La$_{16}$CuNi$_7$O$_{32}$ (P$\bar{1}$) by r2SCAN+U => ρ$_{calc}$ 6.97 g/cm^3, E$_{hull}$ (compound itself excluded from the hull) 14 meV atom⁻¹
magnesium telluride (MgTe) (P$\bar{3}$m1) by r2SCAN+rVV10 => ρ$_{calc}$ 3.81 g/cm^3, E$_{hull}$ (compound itself excluded from the hull) 66 meV atom⁻¹, cohesive energy (E$_{coh}$) 3.12 eV/atom; vs experiment: MgTe (phase not stated): cohesive energy 2.86 eV per atom (heats of formation); MgTe (wurtzite, P63mc): density 3.86 g/cm³ (calculated density)
Cs2Cd2AsTeCl (I4mm) by r²SCAN => ρ$_{calc}$ 4.99 g/cm^3, E$_{hull}$ (compound itself excluded from the hull) 13 meV atom⁻¹, cohesive energy (E$_{coh}$) 2.51 eV/atom
Li$_2$Ni$_{31}$O$_{32}$ (R$\bar{3}$m) by r2SCAN+U => ρ$_{calc}$ 6.59 g/cm^3, E$_{hull}$ (compound itself excluded from the hull) 23 meV atom⁻¹
K$_2$NaSr$_2$GaAs$_2$Te$_2$ (Ibam) by r²SCAN => ρ$_{calc}$ 3.86 g/cm^3, E$_{hull}$ (compound itself excluded from the hull) 83 meV atom⁻¹, cohesive energy (E$_{coh}$) 3.09 eV/atom
YMg$_2$B$_2$N$_4$Br (P$\bar{3}$m1) by r²SCAN => ρ$_{calc}$ 3.42 g/cm^3, cohesive energy (E$_{coh}$) 5.41 eV/atom
LiNbIrAl (F$\bar{4}$3m) by r2SCAN+rVV10 => ρ$_{calc}$ 9.22 g/cm^3, E$_{hull}$ (compound itself excluded from the hull) -136 meV atom⁻¹, cohesive energy (E$_{coh}$) 5.65 eV/atom
Cl6 Lu1 Tm1 (R-3) by r²SCAN => ρ$_{calc}$ 4.26 g/cm^3, E$_{hull}$ (compound itself excluded from the hull) 24 meV atom⁻¹
ZrRu$_2$Si$_2$ (I4/mmm) by r²SCAN => ρ$_{calc}$ 7.48 g/cm^3, E$_{hull}$ (compound itself excluded from the hull) 26 meV atom⁻¹, cohesive energy (E$_{coh}$) 6.36 eV/atom, N(E$_F$) 0.32 per eV per atom
W$_{31}$N$_{48}$ (Amm2) by r²SCAN => ρ$_{calc}$ 12.26 g/cm^3, E$_{hull}$ (compound itself excluded from the hull) 57 meV atom⁻¹, cohesive energy (E$_{coh}$) 6.53 eV/atom, N(E$_F$) 0.12 per eV per atom
Cu4Te5Se (Pmmn) by r2SCAN+rVV10 => ρ$_{calc}$ 6.85 g/cm^3, E$_{hull}$ (compound itself excluded from the hull) 71 meV atom⁻¹, cohesive energy (E$_{coh}$) 3.18 eV/atom, N(E$_F$) 0.56 per eV per atom
CsCo3Ge4 (R-3m) by r2SCAN+rVV10 => ρ$_{calc}$ 6.57 g/cm^3, E$_{hull}$ (compound itself excluded from the hull) 115 meV atom⁻¹, cohesive energy (E$_{coh}$) 4.07 eV/atom, N(E$_F$) 0.32 per eV per atom